Calculated properties

Calculations on an O atom (bonded to 2 In, 1 Ga and 1 Zn; 3.09 Å from the defect) at an O vacancy with one H 3.9 Å away (charge -1; as H on metal; the missing O was bonded to 2 In and 1 Ga; the metals nearest to the vacant site are In at 1.6 Å, In at 2.0 Å, In at 2.9 Å, In at 3.5 Å and Ga at 3.5 Å) in underdense amorphous InGaZnO$_4$ of density 5.24 g/cm³ with r²SCAN (remark: not checked against measurements; a learned potential made the glass; metals trap two of the electrons, and in HSE06 such forms are almost never as stable as charge +1; without the cell's charged background, about 0.2 eV higher per unit of positive charge; with the core hole its sign may differ) yield an initial-state O 1s binding-energy shift (relative to its element's mean in the defect-free film) of 0.31 eV and an initial-state O 1s binding-energy shift (relative to the same atom without the defect) of -0.17 eV.
Calculations on an O atom (bonded to 2 Ga; to 3 Ga without the defect; 3.68 Å from the defect) at an O vacancy (charge 0; the missing O was bonded to 3 Ga; nearest metals Ga at 1.4 Å, Ga at 1.5 Å, Ga at 2.3 Å, Ga at 3.3 Å and Ga at 3.3 Å) in a-Ga$_2$O$_3$ with HSE06 on r2SCAN geometries (remark: such values missed their lab check; a learned potential made the glass) yield a quadrupole coupling C_Q of ¹⁷O of -5.15 MHz.
With PBEsol on HSE06 geometries, we obtain for B on Ga's site next to a vacancy of As in zinc-blende GaAs [F-43m] (charge 0, spin 1/2, about Cs symmetry, nucleus: As with 4 Ga at 2.45 to 2.46 Å, 5.87 Å from the atom with the most spin) (remark: this charge is never the stable one) a quadrupole coupling eQVzz/h of ⁷⁵As of 11.5 MHz and a net spin on the atom (in its Voronoi cell) of 0.021 electrons.
With HSE06 on r2SCAN geometries, we obtain for an O atom (bonded to 1 In and 3 Zn; 2.88 Å from the defect) at an O vacancy (charge 0; the missing O was bonded to 2 In and 2 Zn; nearest metals Zn at 1.8 Å, In at 2.2 Å, In at 2.2 Å, Zn at 2.4 Å and Zn at 3.1 Å) in amorphous In-Zn mixed oxide with a molar In-to-Zn ratio of 1:3 (remark: such values missed their lab check; a learned potential made the glass; it may ionize in a larger cell) a quadrupole coupling C_Q of ¹⁷O of 1.70 MHz.
With r2SCAN+rVV10 on rescaled rev-vdW-DF2 geometries, we obtain for Ir substituting for one Zr atom at a depth of 1.1 Å in Si-terminated ZrSi$_2$(021) (axes labelled so that c < a < b) (remark: the same calculation in rev-vdW-DF2 missed its lab check on pure metals) a substitution energy (Ir taken from solid Ir, Zr returned to solid Zr) of 1.21 eV and a segregation energy (from the like site 4.6 Å deep, negative if this site is favored) of -1.77 eV.
With rev-vdW-DF2//r2SCAN+rVV10, we obtain for the H-capped Ge(100)-(2×1) dimer surface, one H per dimer atom, after Cl substitution of 6.3 H per square nanometre (1.28 nm² surface cell) (remark: r2SCAN+rVV10 missed its lab check on level shifts) a shift of the vacuum level from the unmodified surface (against the potential deep in the slab) of 1.48 eV.
With HSE06, we obtain for the Fe–O complex (Fe$_{Ga}$–O$_{N}$) in GaN (gallium nitride) (charge 0, spin 2, about Cs symmetry, nucleus: Ga with 4 N at 1.92 to 1.96 Å, 3.09 Å from the atom with the most spin, mean of 2 alike) (remark: the isotropic part lacks core polarization) a principal ⁶⁹Ga hyperfine value (smallest in size) of 6.96 MHz, a principal ⁶⁹Ga hyperfine value (middle in size) of 7.81 MHz and a principal ⁶⁹Ga hyperfine value (largest in size) of 9.51 MHz.
Calculations on interstitial H near the interface of SiO2 on 4H-SiC(11-20) (4.3 Å into the amorphous SiO2 from interface 1, bonded to 1 O at charge +1, bonded to 1 Si at charge -1) with TASK (remark: one site in one model; its rebonding leaves an atom further out short of a bond; the H stays a proton, with its electrons on the stack's own atoms; not converged with the cell's size; the same calculation in HSE06 missed its lab check) yield an effective correlation energy U (charge 0) of -0.86 eV.